Computed values

Compound; Symmetry; Case; Theory; Remark; Result
L12 TaCo3; Pm-3m; sodium on the cobalt site, 1/24 substitution; r2SCAN; doubtful: it includes the strain energy of another functional's geometry; substitution energy 3.12 eV
Sb₂ScBiSe₃Te₃; Pm; -; PET-OMAD-S+D3(BJ) (machine-learned potential); -; "shear modulus (Hill average) 24.37 GPa; Young's modulus (Hill average) 62.10 GPa; highest zone-centre vibration of the computed cell 241.2 cm⁻¹; energy of mixing from Sb2Sc2Se3Te3 and Sb2Bi2Se3Te3 in the R3m structure 10.52 meV/atom; Poisson's ratio (Hill average) 0.274"
TaAu₅; Amm2; (010) face, t_film = 7.0 Å; PBEsol; -; surface energy 1.42 J/m2
Ba₃Be₃AsP₂H₃; R3; -; SevenNet-l3i5 (machine-learned potential); -; "shear modulus (Hill average) 29.39 GPa; Young's modulus (Hill average) 76.52 GPa; highest zone-centre vibration of the computed cell 1494 cm⁻¹; energy of mixing from BaBePH and BaBeAsH in the P3m1 structure -1.424 meV/atom; Poisson's ratio (Hill average) 0.302; longitudinal speed of sound in a polycrystal 4.848 km/s"
Fe₃Si₄; C2/m; (010) face, t_film = 9.0 Å; r2SCAN; -; net magnetic moment 0.83 μB/atom
D022 TiAl₃; -; Mo substituting for Al (Mo_Al) (site 2 of 2), 1/27 substitution; HSE06; -; substitution energy 1.35 eV
Hf₃Si; I4/mmm; -; PET-OMAD-S (machine-learned potential); -; volume 19.0 Å³/atom
ZrAuAl₂; Cmcm; (001) face, t_film = 13.4 Å; r2SCAN+SOC; -; density of states within about 0.2 eV of the Fermi level 0.638 states/eV per atom